{"compound": "YPO4", "space_group": "P21/c", "system": "(001) surface, ending in O over 2 O, from the bulk band edges", "method": "HSE06", "EA [eV]": 1.4}
{"compound": "cubic YCu₄In", "space_group": "No. 216", "system": "(110) face, terminated by half a plane of Cu over YCu₂In", "method": "r²SCAN", "azimuthally averaged tensile surface stress [N/m]": 1.4}
{"compound": "triclinic Sn₂H₃CPO₃Cl₂", "space_group": "No. 2", "system": "(010) face, terminated by H over H, HC and SnPOCl, from the bulk band edges", "method": "r2SCAN+rVV10", "valence band maximum below the vacuum level [eV]": 5.8}
{"compound": "monoclinic aluminum vanadate (AlVO₄)", "space_group": "No. 12", "system": "O interstitial (Oᵢ), in the growth that favours it most", "method": "r2SCAN with HSE06 band edges", "defect formation energy at mid-gap [eV]": 3.06}